AlFe₆Te₃ (space group Cmcm); DFT (r2SCAN); V/N: 20 A^3/atom
NiPd5 (space group Cmmm); DFT (r2SCAN); V/N: 14 A^3/atom
CsLaTe₂ (space group R3̄m); r²SCAN+rVV10; V/N: 43 A^3/atom
Fe₂MoO₁₂W₂ (space group C2/c); r²SCAN+U; V/N: 18 A^3/atom
Ca8Gd15AuO32 (space group Cm); DFT (r2SCAN); V/N: 16 A^3/atom
CaCdF₆Pb (space group P3̄m1); r²SCAN+rVV10; V/N: 14 A^3/atom
AlC₂LiO₆ (space group R3̄); r²SCAN+rVV10; V/N: 9 A^3/atom
Tm2ZrNi2 (space group C2/m); DFT (r2SCAN); V/N: 20 A^3/atom